[r2SCAN] tetragonal Fe1 Nb4 Si1 in No. 97: total magnetic moment per atom = 0.00 μB/atom
[r²SCAN+rVV10] C16H12Br2CuN8 in P-1: absolute value of eQV_zz/h at the bromine nucleus = 223 MHz, highest pure quadrupole resonance frequency of bromine = 112 MHz
[r²SCAN+rVV10] triclinic C13H10O4 in No. 2: ⟨V_Bader⟩(C) = 9.7 Å³, ⟨V_Bader⟩(H) = 5.8 Å³, ⟨V_Bader⟩(O) = 16.4 Å³
[r²SCAN+U] cubic Cl6 Fr2 Na1 Pu1 in No. 225: theoretical band gap E_g = 2.06 eV